First-principles data

1. Ni7Cu4Si (Pmmm), (120) slab: r2SCAN r²SCAN adsorption energy E_ads of molecularly adsorbed H2O -0.45 eV
2. TiMoTe4 (Pm): r2SCAN+D4 shear modulus G 20 GPa, elastic modulus 51 GPa
3. Ga2Sn2S5 (Pna21): r2SCAN E_form -0.69 eV per atom
4. GaAl4P5 (Cmc21): HSE06 computed bandgap energy 2.53 eV